| Crystal | Case | Method | Remark | Result |
|---|---|---|---|---|
| amorphous HfO2 with 6.7 OH per nm², carrying the product of O-H* + Ru(C6H6)(chd) → O-Ru(C6H6)(chd·H)* | reaction Ru(C6H6)(chd·H)* + H2 → RuH(C6H6)* + chd·H2, 1.19 nm² cell | rev-vdW-DF2//r2SCAN+rVV10 | not checked against measurements; a lower path may exist; one patch of a glass that a learned potential made; other bonds change too | activation energy Ea referenced to the adsorbed state 0.82 eV; ETS − E(separated reactants) 0.69 eV |
| clean TiN(100) surface | reaction Ru(EtCp)2 → C14H17Ru* + H* (by C-H scission, on the surface's metal atoms; Ru(EtCp)2 = bis(ethylcyclopentadienyl)ruthenium) at a full inhibitor layer of phenylphosphonic acid (bound by PhPO3H2 → PC6H6O3* + ½ H2; 4.5 per nm²), in-plane cell area 1.78 nm² | r2SCAN+rVV10 | not checked against measurements; from a constrained structure, not a true saddle; its electronic state is in doubt | activation energy Ea referenced to the adsorbed state 3.68 eV |
| methylated amorphous SiO2 (a model of SiOCH), with 2.8 Si-CH3 and 1.4 OH per nm², carrying the product of O-H* + Mo(C6H6)2 → O-Mo(C6H6)(C6H6·H)* | reaction Mo(C6H6)(C6H6·H)* + H2 → Mo(C6H6·H)(H2)* + C6H6 (with the co-reactant's H-H bond parted), in-plane cell area 1.45 nm² | HSE06-D3(BJ)//r2SCAN+rVV10 | not checked against measurements; a lower path may exist; one patch of a glass that a learned potential made; the slab may have a lower form | activation energy Ea referenced to the adsorbed state 0.83 eV; ETS − E(separated reactants) 0.75 eV |